Computed values

r2SCAN with spin–orbit coupling gives KLiMnO2 (C2/m) a m_L(Mn) with the spin axis along [1 0.09 0.58] of 0.002 μ_B and a m_L(Mn) with the spin axis along [−0.01 1 0.05] of 0.001 μ_B.
r2SCAN with spin–orbit coupling predicts that HfV2F8 (C2/m) has a m_L(V) with the spin axis along [0.26 0 1] of -0.030 μ_B.
r2SCAN with spin–orbit coupling predicts that CrCoP2 (Pmc2_1) has a μ_orb of Cr (spins ∥ a) of 0.012 μ_B and an orbital magnetic moment of chromium with spins along the b axis of 0.003 μ_B.
r2SCAN with spin–orbit coupling gives CrRu2 (C2/m) a m_L(Cr) with the spin axis along [0.14 1 0.57] of 0.004 μ_B and a m_L(Cr) with the spin axis along [−0.21 1 −0.30] of 0.000 μ_B.